Simulation summary

Compound	Space group	Case	Method	Remark	Result
Cs₂Te₃	Cmc2₁, no. 36	-	HSE06 hybrid DFT	-	electronic dielectric constant 6.55; RI 2.56; n_max − n_min 0.978; electronic zero-frequency reflectivity R(0) 0.192; electronic polarisability 34.6 Å³ per formula unit
BaSi₂As₂	P4₂mc, no. 105	-	r2SCAN meta-GGA	-	average static dielectric constant 16.6; mean polar optical phonon energy 18 meV; average phonon energy 25 meV
γ-SeO2	Pmc21	-	r²SCAN+rVV10 and r²SCAN	signs depend on the cell's orientation	piezoelectric matrix element e15 (stress-charge form) -0.89 C/m2; piezoelectric matrix element e24 (stress-charge form) -0.34 C/m2; piezoelectric matrix element e31 (stress-charge form) -0.55 C/m2; piezoelectric matrix element e32 (stress-charge form) -0.14 C/m2; piezoelectric matrix element e33 (stress-charge form) -0.77 C/m2
CaBi2O4	Imma	-	HSE06 with spin–orbit coupling	-	intrinsic carrier concentration n_i at T = 900 K 1.7e+15 per cm³
NaSbP₂S₆	P2₁, no. 4	positive charge carriers (holes)	r²SCAN with spin–orbit coupling	-	thermopower at 600 K for a doping level of 1e+18 cm⁻³ 703 μV/K; thermopower at 600 K for a doping level of 1e+19 cm⁻³ 505 μV/K; thermopower at 600 K for a doping level of 1e+20 cm⁻³ 310 μV/K; thermopower at 600 K for a doping level of 1e+21 cm⁻³ 135 μV/K
MoW₃Se₂S₆	P3m1, no. 156	-	r²SCAN+rVV10	-	vibrational contribution to the free energy at 50 K 49 meV/atom; vibrational contribution to the free energy at 100 K 47 meV/atom; vibrational contribution to the free energy at 200 K 35 meV/atom; vibrational contribution to the free energy at 298 K 15 meV/atom; vibrational contribution to the free energy at 600 K -88 meV/atom; vibrational contribution to the free energy at 1000 K -281 meV/atom
MgIn4SnSe8	R3m	-	r²SCAN+rVV10	-	rms atomic displacement of magnesium per Cartesian direction at 0 K 0.061 Å; rms atomic displacement of indium per Cartesian direction at 0 K 0.045 Å; rms atomic displacement of tin per Cartesian direction at 0 K 0.046 Å; rms atomic displacement of selenium per Cartesian direction at 0 K 0.047 Å
Sr2CoGe2O7	P-421m	-	r²SCAN+U	-	Sr-projected ⟨ω_ph⟩ 123 cm⁻¹; Co-projected ⟨ω_ph⟩ 214 cm⁻¹; Ge-projected ⟨ω_ph⟩ 295 cm⁻¹; O-projected ⟨ω_ph⟩ 436 cm⁻¹
Cu₃La₃Sb₄	I4̄3d, no. 220	at 600 kelvin	r2SCAN meta-GGA	-	frequency ω at which the normalized cumulative κ_L of 100 nm grains reaches 50% 52 cm⁻¹; frequency ω at which the normalized cumulative κ_L of 100 nm grains reaches 90% 120 cm⁻¹
WInYO₆	P4₂nm, no. 102	-	r2SCAN meta-GGA	signs depend on the cell's orientation	electronic contribution to the electro-optic coefficient r33 0.26 pm/V; electronic contribution to the electro-optic coefficient r51 0.59 pm/V; electronic contribution to the electro-optic coefficient r13 0.64 pm/V
BiCoRuO6	P312	-	r²SCAN+U	-	Co–O nearest-neighbor distance 1.89 Å; Ru–O nearest-neighbor distance 1.92 Å; Bi–O nearest-neighbor distance 2.29 Å
NbInMg₂O₆	R3, no. 146	-	r2SCAN meta-GGA	signs depend on the cell's orientation	33 component of the linear electro-optic tensor r 7.67 pm/V; 51 component of the linear electro-optic tensor r 2.30 pm/V; 22 component of the linear electro-optic tensor r -0.85 pm/V; 11 component of the linear electro-optic tensor r -0.42 pm/V; 13 component of the linear electro-optic tensor r 0.24 pm/V; 41 component of the linear electro-optic tensor r -0.14 pm/V